DFT results

formula & space group & theory & remark & result \\
\hline
AlWN3 & Ama2 & TASK & - & hole mass (harmonic mean over directions) 1.594 m_e \\
ClPo & C2/m & r²SCAN+rVV10 & - & hole mass (harmonic mean over directions) 0.846 m_e \\
Ga₂S₃Te₂ & C2/m & rVV10 & - & hole mass (harmonic mean over directions) 0.214 m_e; shear modulus (Hill average) 11.95 GPa; Young's modulus (Hill average) 30.78 GPa; highest zone-centre vibration of the computed cell 305.3 cm⁻¹; Poisson's ratio (Hill average) 0.289 \\
AsCo₂O₂Sb & P2₁ & r²SCAN & - & hole mass (harmonic mean over directions) 2.410 m_e \\
AlCuIn₄Se₈ & P4̄2m & MGGAC & doubtful & hole mass (harmonic mean over directions) 2.024 m_e \\
SSe₂TeZn₄ & P4̄m2 & GGA-PBEsol & - & hole mass (harmonic mean over directions) 0.237 m_e; shear modulus (Hill average) 28.33 GPa; Young's modulus (Hill average) 73.99 GPa; elastic constant C11 110.3 GPa; elastic constant C12 30.65 GPa \\
InLiS₂ & P3̄m1 & WC & - & hole mass (harmonic mean over directions) 0.587 m_e \\
BiInSe₃ & P2₁/m & GGA-PBEsol & - & hole mass (harmonic mean over directions) 0.462 m_e; shear modulus (Hill average) 14.34 GPa; Young's modulus (Hill average) 37.66 GPa; highest zone-centre vibration of the computed cell 194.1 cm⁻¹; Poisson's ratio (Hill average) 0.313; longitudinal speed of sound in a polycrystal 2.804 km/s \\
Sr2NBr & R3m & GGA-PBEsol & doubtful: two programs disagree under PBEsol & hole mass (harmonic mean over directions) 3.225 m_e \\
Al₂As₃In & Pmn2₁ & r²SCAN & - & hole mass (harmonic mean over directions) 0.362 m_e; shear modulus (Hill average) 39.14 GPa; Young's modulus (Hill average) 98.86 GPa; Poisson's ratio (Hill average) 0.263; Vickers hardness (empirical estimate) 5.909 GPa \\
AsGa₄In₃P₆ & R3m & HLE16 & - & hole mass (harmonic mean over directions) 0.260 m_e \\
Al₃Hf₂Ir₃Mg₃Ti & Imm2 & GGA-PBEsol & doubtful & hole mass (harmonic mean over directions) 0.690 m_e \\